Compound  System  Functional  Remark  Result
otherwise bare Si(001)-(2×1) with one Ge atom immediately beneath the site  reaction PH2* → PH* + H* (decomposition of an adsorbed fragment; the group's H moves to a surface Si atom that is two bonds from its site, and its P atom bonds to a surface Si atom that is bonded to its site) at the two atoms of one dimer (Si-PH2 and Si-H), 2.36 nm² supercell  RPBE//r2SCAN+rVV10  r2SCAN+rVV10 missed its lab check on barriers; a bare dimer is flat rather than buckled in some state  E_act 0.97 eV; activation energy of the reverse reaction 0.75 eV
bare (0001) surface of β-Si₃N₄  etch step *NH2 + *NH → *N + NH3(g) (NH3 forming from NH2 and a neighbouring NH; once the site has reacted with 3 HCl), 1.50 nm² supercell  RPBE//r2SCAN+rVV10  not checked against measurements; the initial surface may have a lower form; the surface is metastable, as it has a lower form  E_act 1.10 eV; activation energy of the reverse reaction, measured from the adsorbed products 1.35 eV; Ea,overall (largest rise from any state to a later one, incl. desorption) 1.10 eV
α-cristobalite SiO₂(101) with 4.9 single Si-OH groups per nm²  reaction O-MoOCl3* + H2O → O-MoOCl2(OH)* + HCl (co-reactant's ligand exchange; following O-H* + MoOCl4 → O-MoOCl3* + HCl; the grafted Mo is bonded to one O of the surface), 1.63 nm² supercell  ωB97M-V//r2SCAN+rVV10 with a CCSD(T) cluster correction  r2SCAN+rVV10 missed its lab check on barriers  Ea from the adsorbed state 0.87 eV; transition-state energy relative to the separated reactants -0.03 eV; reverse reaction barrier relative to the adsorbed product state 0.10 eV; Ea,overall incl. desorption (largest energy increase from any state to a later one) 1.22 eV
clean Si(001)-(2×1)  reaction SiHCl(g) → SiHCl* (addition to dangling bonds; the Si atom bridges the two sites) at the two atoms of one dimer (bare Si and bare Si), 2.36 nm² supercell  r2SCAN+rVV10  this method missed its lab check on barriers; no saddle was found  reaction barrier referenced to the starting point of the path 0.00 eV
uncovered monoclinic HfO₂ (001)  etch step CH3Cl(g) → CH3 (on 1 O) + Cl (on 2 Hf) (CH3Cl breaking its C-Cl bond), 1.06 nm² supercell  ωB97M-V//r2SCAN+rVV10  not checked against measurements; the surface is metastable, as it has a lower form  Ea from the adsorbed state 1.93 eV; transition-state energy relative to the separated reactants 1.01 eV; activation energy of the reverse reaction 3.15 eV
clean GaAs(001) β2(2×4)  reaction 2 As (top layer) → As2(g) + a dimer vacancy (desorption of a group V dimer) at the two atoms of one dimer (bare As and bare As), dimer in the top layer, surface cell of 2.55 nm²  ωB97M-V//r2SCAN+rVV10  not checked against measurements; for the first to leave a perfect terrace; no saddle was found  E_act 3.50 eV
amorphous Al2O3 with 7.2 OH per nm²  reaction O-H* + SiMe3(NMe2) → O-SiMe3* + HNMe2 (first ligand exchange), 1.11 nm² cell  r2SCAN+rVV10  this method missed its lab check on barriers; one patch of a glass that a learned potential made; the barrier may be largely the molecule's release from another site; the saddle may be that of another motion  Ea from the adsorbed state 0.77 eV; transition-state energy relative to the separated reactants -0.39 eV; reverse reaction barrier relative to the adsorbed product state 1.30 eV; Ea,overall incl. desorption (largest energy increase from any state to a later one) 0.77 eV
hydroxylated hexagonal La₂O₃(0001) surface with 10.0 OH/nm²  reaction O-H* + ZrCp(NMe2)3 → O-Zr(C5H5)(NMe2)2* + HNMe2 (first ligand exchange), 1.20 nm² supercell  ωB97M-V//r2SCAN+rVV10  r2SCAN+rVV10 missed its lab check on barriers  Ea from the adsorbed state 0.31 eV; transition-state energy relative to the separated reactants -1.12 eV; reverse reaction barrier relative to the adsorbed product state 0.84 eV; Ea,overall incl. desorption (largest energy increase from any state to a later one) 0.56 eV